When the reaction O-[C3H9Si]* + Hf(NEtMe)4 → O-Hf(NEtMe)3* + [C3H9Si]NEtMe (Hf(NEtMe)4 = tetrakis(ethylmethylamido)hafnium) at a full inhibitor layer of (dimethylamino)trimethylsilane (bound by SiMe3(NMe2) + H* → SiC3H9* + C2H7N; 2.8 per nm²), less one molecule per cell, on amorphous SiO2 with 4.1 OH per nm² (1.45 nm² cell, gas at 10 Pa) is calculated with transition-state theory on optB88-vdW//r²SCAN+rVV10 (remark: not checked against measurements; one patch of a glass that a learned potential made; other bonds change too; the slab has a lower form; with estimated vibrations), the log10(net TOF / s⁻¹) at 150 °C, without competing reactions is -24.0, the log10(net TOF / s⁻¹) at 250 °C, without competing reactions is -21.0 and the log10(net TOF / s⁻¹) at 350 °C, without competing reactions is -18.9.